First-principles data

compound  system  method  remark  Ge–Se distance (attacked atom to leaving atom) [angstrom]  Ge–Cl_mol distance at the attacked Ge [angstrom]  Cl(molecule)–H(transferred) distance [angstrom]  distance between the leaving Se and the transferred H [angstrom]
GeSe with an amorphous structure  reaction Ge-Se + HCl → Ge-Cl + H-Se of one molecule with one Ge-Se bond, at one 2.48 Å bond picked for a low product, with the attacked Ge bonded to 2 Se and 2 Ge, and the leaving Se to 2 Ge at an angle of 86° to the bond, in the product  r²SCAN+rVV10  a learned potential made the glass; other bonds change too; the molecule splits at another bond first  4.25  2.20  4.58  1.48